- CdZn₂Se₂Te (P3m1, trigonal), neutral point defect V_Zn (next to 1 Se and 3 Te), 24-site supercell, all Δμ = 0 relative to the elemental phases: LDA (remark: doubtful: it includes the strain energy of another functional's geometry) E_form 2.21 eV
- LaPd₄B (P6/mmm, hexagonal), neutral point defect Pd_La (6-fold site), 36-site supercell, all Δμ = 0 relative to the elemental phases: r²SCAN+SOC (remark: doubtful: it includes the strain energy of another functional's geometry) E_form 4.14 eV
- Ga₈TeSe₅S₂ (P3m1, trigonal), neutral point defect V_Se (site 1 of 5), 48-site supercell, all Δμ = 0 relative to the elemental phases: rVV10 E_form 2.60 eV
- TiMo₃Se₇Te (P1, triclinic), neutral point defect Mo_Se (site 2 of 7), 24-site supercell, all Δμ = 0 relative to the elemental phases: SOGGA11 (remark: doubtful: it includes the strain energy of another functional's geometry) E_form 2.74 eV